Relaxed structures from a DFT study of a recoiling S atom in MoS2; 2H polytype, bonded to 3 Mo, 150-atom cell at 0 K, at r2SCAN+rVV10's lattice, 104° from pointing at a bonded neighbour, on a line that passes 1.1 Å from the S atom 4.7 Å ahead

They can include metastable forms, forms that only their symmetry keeps from distorting, and reference structures, such as a clean host or a free molecule. Many lattices were held, and may come from another functional. Learned potentials proposed many of the starting structures, and made any amorphous part.

A supercell after a recoil (50 Mo and 100 S atoms), relaxed in r2SCAN:
150
Lattice="6.3464 5.4961 -12.4355 1.5866 8.2442 12.4355 15.8659 0 0" pbc="T T T"
S 11.092 6.37 -10.998
S 14.265 6.366 -10.987
S 17.434 6.375 -10.962
S 7.897 6.346 -10.917
S 20.597 6.322 -10.9
Mo 11.131 4.534 -9.44
Mo 14.243 4.522 -9.443
Mo 17.356 4.517 -9.441
Mo 9.52 7.313 -9.435
Mo 12.677 7.283 -9.439
Mo 15.836 7.276 -9.414
Mo 19.007 7.266 -9.372
Mo 20.456 4.492 -9.323
Mo 8.026 4.589 -9.279
Mo 22.188 7.259 -9.347
S 12.692 3.618 -7.868
S 15.788 3.6 -7.878
S 17.393 6.343 -7.857
S 11.113 6.379 -7.885
S 14.246 6.354 -7.88
S 9.672 3.631 -7.832
S 18.802 3.584 -7.847
S 20.579 6.338 -7.802
S 8.004 6.493 -7.831
S 7.176 4.066 -7.025
S 11.117 4.573 -4.656
S 14.303 4.563 -4.707
S 17.503 4.566 -4.706
S 12.694 7.306 -4.687
S 15.909 7.308 -4.709
S 19.167 7.308 -4.66
S 11.101 10.038 -4.673
S 17.509 10.043 -4.689
S 20.704 9.979 -4.659
S 14.302 10.054 -4.7
S 4.862 4.645 -4.628
S 9.462 7.314 -4.608
S 7.923 9.973 -4.648
S 7.976 4.68 -4.497
Mo 15.902 3.646 -3.162
Mo 14.313 6.394 -3.154
Mo 17.501 6.392 -3.151
Mo 15.901 9.136 -3.155
Mo 12.729 3.648 -3.136
Mo 3.216 3.663 -3.136
Mo 6.39 3.688 -3.055
Mo 9.566 3.66 -3.058
Mo 11.127 6.399 -3.1
Mo 6.376 9.089 -3.051
Mo 9.523 9.137 -3.083
Mo 12.716 9.139 -3.14
Mo 19.097 9.125 -3.117
Mo 4.844 6.431 -3.049
Mo 7.937 6.446 -2.972
S 3.192 1.818 -1.595
S 6.373 1.806 -1.558
S 9.565 1.793 -1.555
S 12.736 1.805 -1.594
S 15.896 1.812 -1.61
S 14.327 4.563 -1.6
S 17.479 4.562 -1.603
S 12.743 7.314 -1.582
S 15.903 7.304 -1.605
S 19.068 7.294 -1.557
S 11.144 10.07 -1.575
S 14.313 10.053 -1.6
S 17.48 10.05 -1.595
S 20.667 10.065 -1.554
S 4.768 4.587 -1.532
S 7.985 4.581 -1.466
S 11.175 4.567 -1.547
S 6.357 7.332 -1.465
S 9.57 7.323 -1.493
S 7.936 10.078 -1.538
S 4.694 6.339 1.45
S 14.257 11.828 1.445
S 17.392 11.83 1.436
S 3.125 3.628 1.453
S 6.33 3.622 1.455
S 9.508 3.62 1.485
S 12.665 3.603 1.515
S 15.813 3.579 1.517
S 14.224 6.34 1.514
S 17.382 6.338 1.482
S 7.924 6.36 1.485
S 11.072 6.362 1.521
S 6.282 9.078 1.486
S 9.459 9.123 1.547
S 12.626 9.097 1.518
S 15.801 9.076 1.476
S 18.968 9.079 1.463
S 20.559 11.834 1.475
S 11.068 11.851 1.519
S 7.915 11.854 1.733
Mo 4.722 4.52 3.004
Mo 7.906 4.523 3.027
Mo 17.411 4.518 3.039
Mo 6.275 7.218 3.007
Mo 18.976 7.25 3.02
Mo 15.815 7.26 3.05
Mo 14.24 10.015 3.034
Mo 17.387 10.005 3.012
Mo 20.532 9.986 3.025
Mo 11.074 4.522 3.063
Mo 14.24 4.515 3.072
Mo 9.484 7.275 3.073
Mo 12.653 7.268 3.074
Mo 7.802 9.914 3.119
Mo 11.072 10.032 3.094
S 3.161 3.624 4.575
S 6.314 3.604 4.562
S 9.476 3.598 4.593
S 12.652 3.598 4.622
S 15.837 3.609 4.621
S 4.695 6.32 4.57
S 7.878 6.336 4.588
S 11.066 6.349 4.626
S 14.244 6.349 4.623
S 17.409 6.344 4.595
S 6.186 8.94 4.596
S 9.467 9.101 4.641
S 12.674 9.104 4.621
S 15.821 9.102 4.589
S 18.954 9.077 4.574
S 7.114 11.401 4.905
S 3.195 7.293 7.732
S 6.372 7.316 7.744
S 9.55 7.323 7.748
S 12.724 7.302 7.738
S 15.892 7.293 7.729
S 4.806 10.074 7.74
S 14.299 10.062 7.738
S 17.484 10.055 7.721
S 7.977 10.103 7.796
S 11.127 10.094 7.775
Mo 1.605 6.381 9.292
Mo 4.783 6.392 9.292
Mo 7.961 6.392 9.29
Mo 11.14 6.388 9.289
Mo 14.317 6.379 9.29
Mo 3.204 9.141 9.278
Mo 9.555 9.149 9.319
Mo 12.724 9.139 9.298
Mo 15.897 9.136 9.277
Mo 6.377 9.15 9.304
S 3.193 7.313 10.836
S 6.373 7.308 10.843
S 9.55 7.297 10.845
S 12.729 7.3 10.84
S 15.894 7.311 10.835
